Relaxed structures from a DFT study of the gas-phase protolysis Ru(CH2CHCH2)2(cod) + CH3OH → Ru(CH2CHCH2)(CH3O)(cod) + CH3CHCH2; cod: 1,5-cyclooctadiene

They can include metastable forms and fragments. Learned potentials proposed many of the starting structures.

A free molecule (12 C, 20 H, 1 O and 1 Ru atoms, singlet), relaxed in ωB97X-D3(BJ):
34
pbc="F F F"
Ru 0.582 0.184 0.528
C -0.465 0.325 2.42
H -1.462 0.751 2.286
H -0.429 -0.561 3.062
C 0.682 1.173 2.433
H 1.572 0.832 2.97
C 0.819 2.178 1.462
H -0.036 2.778 1.14
H 1.791 2.675 1.369
C 2.85 -0.233 0.439
H 3.51 0.554 0.854
H 3.397 -0.863 -0.292
H 2.173 0.409 -0.345
O 2.11 -0.911 1.34
C -0.217 1.195 -1.185
H 0.163 2.222 -1.235
C -1.267 0.948 -0.276
H -1.6 1.807 0.316
C -2.343 -0.115 -0.481
H -2.521 -0.256 -1.558
H -3.296 0.259 -0.075
C -1.989 -1.45 0.195
H -2.382 -1.454 1.224
H -2.478 -2.296 -0.324
C -0.495 -1.68 0.27
H -0.155 -2.329 1.084
C 0.383 -1.521 -0.811
H 1.332 -2.063 -0.738
C -0.066 -1.131 -2.214
H 0.567 -1.652 -2.949
H -1.088 -1.497 -2.392
C 0.02 0.386 -2.451
H -0.686 0.703 -3.241
H 1.027 0.635 -2.825

The products' complex (15 C, 26 H, 1 O and 1 Ru atoms, singlet), relaxed in ωB97X-D3(BJ):
43
pbc="F F F"
Ru -0.394 -0.165 -0.107
C -1.116 -2.213 -0.102
H -0.522 -2.869 -0.741
H -1.336 -2.612 0.893
C -2.112 -1.367 -0.668
H -2.951 -1.076 -0.033
C -1.848 -0.597 -1.805
H -2.599 0.133 -2.11
H -1.219 -0.962 -2.619
C -0.404 2.212 0.185
H 0.578 2.56 -0.123
H -0.661 2.333 1.238
C -1.402 2.018 -0.733
H -1.146 2.113 -1.794
C -2.86 2.062 -0.364
H -3.017 1.49 0.563
H -3.157 3.111 -0.197
C 1.338 0.312 1.173
H 0.996 0.94 1.997
C 1.043 -1.053 1.275
H 0.469 -1.369 2.149
C 1.872 -2.151 0.645
H 2.823 -2.258 1.2
H 1.336 -3.102 0.775
C 2.132 -1.899 -0.844
H 3.097 -1.39 -0.991
H 2.225 -2.861 -1.372
C 1.025 -1.081 -1.498
H 0.464 -1.631 -2.257
C 1.085 0.311 -1.635
H 0.58 0.758 -2.499
C 2.268 1.101 -1.101
H 3.165 0.853 -1.698
H 2.095 2.172 -1.282
C 2.538 0.853 0.398
H 3.384 0.157 0.522
H 2.864 1.793 0.87
C -1.405 0.347 2.783
H -0.704 -0.354 3.287
H -0.967 1.365 2.91
H -2.331 0.338 3.391
O -1.715 0.016 1.475
H -3.509 1.662 -1.156
